First-principles data

a-GeSe, reaction Ge-Ge + CH3OH → Ge-OCH3 + H-Ge of one molecule with one Ge-Ge bond, at one 2.55 Å bond picked for a low transition state, with the attacked Ge bonded to 1 Se and 3 Ge, and the leaving Ge to 3 Se and 1 Ge at angles of 110°, 110° and 127° to the bond, at the transition state by r2SCAN+rVV10 (remark: a learned potential made the glass; other bonds change too; the highest of 2 saddles; a higher saddle may lie on the way) => imag. freq. (rest of host fixed) 432 cm^-1, distance d between the Ge at the site of attack and the leaving Ge 3.99 angstrom, distance between the attacked Ge and the O of the molecule 1.88 angstrom, separation between the incoming molecule's O and the transferred H 1.37 angstrom, Ge(leaving)–H(transferred) distance 1.63 angstrom
niobium trialuminide (NbAl3) (I4/mmm), D0₂₂ structure, uniaxial compression along [100], other stresses relaxed by r2SCAN meta-GGA (remark: past the first instability in r2SCAN) => compressive Cauchy stress at a compressive strain of 12% 24.0 GPa, compressive Cauchy stress at a compressive strain of 13% 23.9 GPa, compressive Cauchy stress at a compressive strain of 14% 21.5 GPa
the reaction SiH2I2* → SiHI2* + H* on Si-terminated TaSi2(10-12) precovered with 11.8 Si per nm², 1.53 nm² cell by rev-vdW-DF2 (remark: not checked against measurements) => reaction energy E_rxn, non-interacting separate adsorbates -1.14 eV
clean GaAs(110) surface, etch step (*AsCl)(*Cl)GaCl2 → the surface without it + GaCl3(g) (GaCl3 leaving; once the site has reacted with 3 Cl2), 1.35 nm² slab model by r2SCAN+rVV10 => change in outward dipole moment per cell after the reaction step and removal of any gaseous product, relative to the surface before the step 0.36 e Å
a-SiO2 with 4.1 surface OH sites per nm², etch step (*O)3SiF + CF4(g) → (*O)2SiF2 + *OCF3 (CF4 breaking the Si-O back bond), Si center, neighbors before reaction F (1.58 Å), O (1.60 Å), O (1.61 Å) and O (1.63 Å), scission of the 1.63 Å bond, 1.45 nm² cell by RPBE//r2SCAN+rVV10 (remark: r2SCAN+rVV10 missed its lab check on barriers; one patch of a glass that a learned potential made; one site of one small amorphous model; the reference surface relaxed to a lower form; the surface is metastable, as it has a lower form) => activation barrier relative to the adsorbed reactants 3.27 eV, barrier height relative to the separated reactants 3.53 eV, ΔE‡_rev 4.42 eV, effective activation energy Ea,eff (greatest rise from any state to any later state) 3.53 eV
YAl3N4 (Cm), lithium-for-yttrium substitution (Li(Y)), ordered alloy by r2SCAN meta-GGA => on-site magnetic moment of Li in the -1 charge state, integrated over the PAW sphere 0.00 μ_B
amorphous In-Ga-Zn-O (In:Ga:Zn = 1:4:1), O atom (bonded to 2 In and 2 Ga; 3.70 Å from the defect) at interstitial H (charge -1; as H on metal; nearest metals Ga at 1.6 Å, Zn at 1.8 Å, Ga at 2.8 Å, Ga at 2.9 Å and Ga at 3.0 Å) by r2SCAN meta-GGA (remark: such values missed their lab check; a learned potential made the glass; usually not the lowest form at this charge) => NQCC C_Q for ¹⁷O -1.72 MHz, EFG tensor asymmetry 0.15
product complex of the gas-phase protolysis RuCp2 + CH3CH2OH → Ru(CH3CH2O)Cp + CpH, spin multiplicity 1 by PBE0-D3(BJ)//ωB97X-D3(BJ) (remark: not checked against measurements) => H − H(separated reactants) at 298 K 140.2 kJ mol⁻¹
the gas-phase ion-pair formation e⁻ + SbMe2(tBu) → SbMe(tBu)⁺ + CH3⁻ + e⁻ by ωB97M-V//ωB97X-D3(BJ) (remark: not checked against measurements) => 0 K thermochemical threshold energy 9.64 eV
amorphous GeSe2, one CO molecule, at one cell's lowest site, centred 1.74 Å from the nearest atom of the undisturbed glass, closest contact C to Se 3.22 Å, at rest by r2SCAN+rVV10 (remark: a learned potential made the glass; counted from a lower form of the glass) => net Bader charge on the molecule -0.05 e, molecular bond length d 1.138 angstrom, largest single-atom displacement of the glass network 1.97 angstrom, ΔE_strain of the amorphous host 0.02 eV
Al-O bond breaking by HF(aq) in Al2O3 modeled as an AlF2(H2O)-OAl(OH)2(H2O) cluster, with 3 extra explicit water molecules and 1 M etchant, route where the new group first attaches to the metal by B3LYP-D4/C-PCM (remark: this method missed its lab check; the metal has fewer neighbors than in many solids, so may react far more easily than its film; the metal may hold too few waters; ωB97M-V's barriers on metals are below measured ones; forms with a further bridge, which can be much lower, were left out) => rise in G at 25 °C evaluated between the same two points as the ωB97M-V barrier 35.7 kJ mol⁻¹
vanadium (V) (Im-3m), under uniaxial tension along [100], all other stress components relaxed by RPBE (remark: past the first instability in r2SCAN) => tensile stress (true) at 7.5% extension 10.1 GPa, tensile stress (true) at 10% extension 12.4 GPa, tensile stress (true) at 12.5% extension 14.5 GPa, tensile stress (true) at 15% extension 15.8 GPa, tensile stress (true) at 17.5% extension 16.2 GPa, tensile stress (true) at 18.8% extension 16.1 GPa
amorphous gallium zinc oxide with an atomic Ga:Zn ratio of 2:1, Ga atom (bonded to 4 O at 1.79 to 1.99 Å), non-defective cell, melt-quench realization 3 by r2SCAN meta-GGA (remark: such values missed their lab check; a learned potential made the glass; the sign means little, as η is near 1) => ⁷¹Ga quadrupolar coupling constant C_Q 20.4 MHz, EFG tensor asymmetry 0.90
amorphous gallium zinc oxide with an atomic Ga:Zn ratio of 1:1, O atom (bonded to 2 Ga and 1 Zn; 2.88 Å from the defect) at an O vacancy holding one H (charge +1; as H on metal; the missing O was bonded to 1 Ga and 3 Zn; nearest metals Ga at 1.9 Å, Zn at 2.1 Å, Zn at 2.7 Å, Ga at 2.8 Å and Zn at 3.1 Å) by r2SCAN meta-GGA (remark: not checked against measurements; a learned potential made the glass; without the cell's charged background, about 0.2 eV higher per unit of positive charge; with the core hole its sign may differ) => initial-state contribution to the O 1s binding energy shift from the average over O atoms in the defect-free film 0.11 eV, initial-state chemical shift of the O 1s XPS binding energy from the same atom's defect-free value 0.29 eV
atomic silicon (one atom) on free-standing perfect graphene, TS geometry for crossing the membrane by HSE06-D3(BJ) on r2SCAN+rVV10 geometries (remark: bonds of the sheet break open) => largest antiparallel local magnetic moment (magnitude, within the PAW sphere) 0.19 μ_B, largest local magnetic moment (magnitude, within the PAW sphere) 0.36 μ_B
cobalt disilicide (CoSi2) (Fm-3m), rhodium-for-silicon substitution (Rh(Si)), rich limits from the elemental reference phases or the onset of spontaneous vacancy formation, neglecting secondary compound phases by r2SCAN meta-GGA (remark: not checked against measurements) => heat of solution of bulk rhodium at the Co-rich limit 0.13 eV, heat of solution of bulk rhodium at the Si-rich limit 0.75 eV
B substituting for Si at the Σ3 (111)[1-10] symmetric tilt grain boundary in diamond-cubic Si, most stable site, charge -1, one solute atom per 1.16 nm² by r2SCAN meta-GGA (remark: no finite-size charge correction) => distance from the B solute to the nearest Si atom 2.08 angstrom, QTAIM charge of the B solute -1.30 e, boron solute atomic volume from Voronoi analysis 14.9 Å3
P substituting for Sc at the coincidence interface of Al3Sc(111) with N-terminated wurtzite AlN(000-1), lowest-energy site, one solute atom per 1.16 nm², 4:13 surface unit cell match, twist angle 13.9°, AlN strain 3.2% and 3.2% by r2SCAN meta-GGA (remark: an idealized interface, with no sites tried inside the AlN) => distance from the P solute to the nearest Al atom 2.35 angstrom, distance from the P solute to the nearest Sc atom 2.70 angstrom, distance from the P solute to the nearest N atom 3.14 angstrom, phosphorus solute atomic volume from Voronoi analysis 18.3 Å3
N dangling bond (backed by two Si) with Se in place of the N near the interface of Si2N2O on Si(001), z = 0.4 Å into amorphous Si2N2O, with z = 0 at interface 1 by HSE06 hybrid DFT (remark: one site in one model; shallow levels aren't counted) => defect charge stable across the Si bandgap 0.00 e
ZrO2:(Ba,W) in the polar Pca2₁ phase, on 3.12% and 3.12% of cation sites respectively, unstressed, one Zr30BaWO64 special quasi-random structure, single-domain, long axis labelled 1, positive 3 along the polarization relative to the fluorite parent phase by r2SCAN meta-GGA (remark: not checked against measurements) => effective piezoelectric coefficient d33,f of a clamped film along c -6.92 pm/V
clean AlAs(001) with a c(4×4)β surface reconstruction, reaction GaCl3(g) → GaCl2* + Cl* (dissociative adsorption) at the two atoms of one dimer (bare As and bare As), the dimer sits at the centre of its block, 1.28 nm² lateral cell by r2SCAN+rVV10 (remark: its k-points omit Γ, so the gap may be too wide) => top of the slab's occupied states referenced to vacuum before the step -5.33 eV, pre-reaction slab LUMO (vs. vacuum) -4.15 eV
aluminum nitride (AlN), titanium-hafnium pair (Ti(Al)–Hf(Al)), charge 0, spin 1, about C1 symmetry, nucleus: N with 3 Al at 1.88 to 1.90 Å and 1 Hf at 2.09 Å, 4.8 Å from the atom with the most spin by DD-PBE0 on HSE06 geometries => isotropic part of the nitrogen-14 hyperfine tensor 3.07 MHz, ¹⁴N dipolar HFCC A_dip (A∥ = A_iso + 2A_dip) 0.60 MHz, ¹⁴N nuclear quadrupole coupling constant -0.83 MHz, Voronoi spin population of the atom 0.027 electrons
reaction NiCp2* + O* → Ni(Cp)* + cyclo[CH(O)CHCHCHCH]* on Ni(111) by harmonic transition-state theory on r2SCAN+rVV10//rev-vdW-DF2 (remark: the same calculation in rev-vdW-DF2 missed its lab check on barriers; the program warned about an electronic state; the path may rise further; a lower path, on which other bonds change too, may exist; only an estimate, as no saddle converged) => log10(kf/s⁻¹) at 200 °C, per site at unit coverages 9.2, log10(kf/s⁻¹) at 300 °C, per site at unit coverages 9.7, log10(kf/s⁻¹) at 400 °C, per site at unit coverages 10.1, log10 of the backward rate constant in site⁻¹ s⁻¹ at 300 °C and unit coverages 4.9
O_i near the a-HfO2/a-InGaZn4O7 interface, at a depth of 2.4 Å in amorphous HfO2 from interface 1, bonded to 3 Hf + 1 O for q = +2 and to 4 Hf for q = -2 by TASK (remark: one site in one model; a metastable level in HSE06; the glass itself may hold the carrier; the defect moves or rebonds away from this site; its depth differs with its charge; the same calculation in HSE06 missed its lab check) => (+2/+1) charge transition level above the a-InGaZn4O7 VBM 0.75 eV
a-C:H network whose H atomic fraction is 36% (represented by C96H54), reaction C=C + NH3 → C(NH2)-CH of one molecule with one C=C bond, at one 1.35 Å bond picked for a low transition state and for a low product, with the attacked C bonded to 1 H and 2 C, and the double bond's other C to 1 H and 2 C at angles of 118° and 126° to the bond, with the molecule beside it, before it reacts by r2SCAN+rVV10 (remark: the glass is a bond-switching model) => net charge on the attacked C by Bader partitioning -0.16 e, Bader net atomic charge of the double bond's other C 0.04 e, Bader charge on the N atom of the molecule -1.20 e, Bader charge on the transferred H atom 0.37 e
Bi3SbTe6 (R-3m), interstitial potassium atom (K(i)), ordered alloy, chemical potentials referenced to the elemental phases by rev-vdW-DF2 with HSE06 band edges (remark: a lower state may be missing; not converged with the cell's size; not checked against measurements) => formation energy ΔEf with the Fermi level at the center of the bandgap -0.48 eV, favoured charge state with the Fermi energy at the middle of the band gap 1 e
N on O's site near the interface of amorphous HfO2 on amorphous InGa3Zn2O8, 0.6 Å into the amorphous InGa3Zn2O8 from interface 1 by TASK (remark: one site in one model; includes a wider rearrangement of the stack; the same calculation in HSE06 missed its lab check) => (+3/+2) charge transition level above the a-InGa3Zn2O8 VBM 1.68 eV
o-hafnium oxide (Pca2_1), vacancy-yttrium pair (V(O)–Y(Hf)), charge 0, spin 1/2, on the O site with 3 Hf at a mean 2.10 Å, about C1 symmetry, nucleus: Y with 7 O at 2.21 to 3.01 Å, part of the defect, 3.79 Å from the atom with the most spin by HSE06 hybrid DFT (remark: hardly checked against measurements for such a metal; the electron may be partly the host's own; the isotropic part lacks core polarization) => ⁸⁹Y hyperfine A-tensor eigenvalue of smallest magnitude -68.4 MHz, ⁸⁹Y principal hyperfine coupling constant (intermediate in magnitude) -68.9 MHz, largest-magnitude principal value of the ⁸⁹Y hyperfine tensor -87.8 MHz
amorphous gallium zinc oxide with an atomic Ga:Zn ratio of 1:5, O atom (neighbours Zn at 1.98 Å (which has 4 O), Zn at 2.02 Å (4 O), Zn at 2.10 Å (3 O), Zn at 2.16 Å (4 O), Zn at 2.30 Å (4 O); 2.86 Å from the defect) at an O vacancy (charge 0; the missing O was bonded to 4 Zn; nearest metals Zn at 1.5 Å, Zn at 1.5 Å, Zn at 1.9 Å, Zn at 2.4 Å and Zn at 3.4 Å) by r2SCAN meta-GGA (remark: not checked against measurements; a learned potential made the glass; with the core hole its sign may differ) => initial-state contribution to the O 1s binding energy shift from the average over O atoms in the defect-free film 0.09 eV, initial-state chemical shift of the O 1s XPS binding energy from the same atom's defect-free value 0.40 eV
amorphous In-Ga-Zn oxide (In:Ga:Zn = 1:3:6), O atom (bonded to 1 In, 1 Ga and 2 Zn; 3.47 Å from the defect) (the lower in coupling of 2 such) at an O vacancy with one H 3.6 Å away (charge -1; as H on metal; the missing O was bonded to 4 Zn; the metals nearest to the vacant site are Zn at 1.6 Å, In at 1.6 Å, Zn at 1.9 Å, Zn at 3.3 Å and Zn at 3.5 Å) by LAK on r2SCAN geometries (remark: such values missed their lab check; a learned potential made the glass; metals trap two of the electrons, and in HSE06 such forms are almost never as stable as charge +1; the sign means little, as η is near 1) => NQCC C_Q for ¹⁷O -2.76 MHz
interstitial H in amorphous In-Mg oxide (In:Mg = 5:1), mean over 8 sites with 2 In around the site, Fermi level at the conduction band minimum, against ½H2 by HSE06 hybrid DFT (remark: a learned potential made the glass; not checked against measurements) => formation energy E_form at net charge -1, using only hydride-type structures at net charge -1 1.51 eV
product complex of the gas-phase protolysis Cu(iPr-amd) + CH3CH(CH3)OH → Cu(CH3CH(CH3)O) + HiPr-amd, singlet; HiPr-amd: N,N'-diisopropylacetamidine, iPr-amd: N,N'-diisopropylacetamidinate by ωB97X-D3(BJ) => S − S(separated reactants) at 298 K and 1 bar -180.5 J/(mol K), Σq_Hirshfeld (atoms of reactant 1) 0.37 e